First-principles data

With MACE-MPA-0 (machine-learned potential), we obtain for monoclinic Al4Co3 (No. 8) an atomic volume of 12.9 Å³ per atom.
With CHGNet 0.3.0 (machine-learned potential), we obtain for cubic ordered Cd0.75Zn0.25Te (No. 215) a polycrystalline longitudinal sound velocity of 2.629 km/s, a polycrystalline transverse sound velocity of 0.734 km/s and a Debye characteristic temperature from elastic data of 76.57 K.
Calculations on cubic Mg4GeSiO8 (No. 216) (in the unit cell of Mg4SnSiO8) with MACE-MPA-0+D3(BJ) (machine-learned potential) yield a polycrystalline longitudinal sound velocity of 8.320 km/s, a polycrystalline transverse sound velocity of 5.028 km/s and a Debye characteristic temperature from elastic data of 754.0 K.
Calculations on trigonal Cd6S3Se2Te (No. 157) with LDA yield an electron effective mass of 0.06 m_0.
Calculations on hexagonal CaNa4CS (No. 187) (under +4.5% shear between [11-20] and [0001]) with WC (remark: doubtful) yield a N(E) within ~0.2 eV of EF of 0.123 states/eV per atom.
Calculations on orthorhombic MoTa (No. 65) ((001) plane strained biaxially by +1.6%) with MACE-MPA-0 (machine-learned potential) yield a ΔE vs. the undeformed cell of 8.089 meV/atom and a mean biaxial stress (tension positive) of 4.627 GPa.
With rev-vdW-DF2, we obtain for trigonal VZr2HfS8 (No. 156) a heat of formation of -1.49 eV per atom.
With LDA, we obtain for hexagonal NbHfCN (No. 187) a N(E) within ~0.2 eV of EF of 0.376 states/eV per atom and a mean Fermi speed of 6.126 10⁵ m/s.
With LDA, we obtain for hexagonal AlBN2 (No. 187) (2 GPa) an atomic volume of 11.2 Å³ per atom.
With r2SCAN, we obtain for monoclinic ordered CoGe0.25Si0.75 (No. 4) a heat of formation of -0.32 eV per atom.
With PBEsol, we obtain for Al2Sc5N7 (I-4m2) an electron effective mass of 1.01 m_0.
Calculations on rhombohedral AlCl3 (No. 148) with LDA (remark: doubtful) yield a hole eff. mass (directional harmonic avg.) of 2.068 m_0.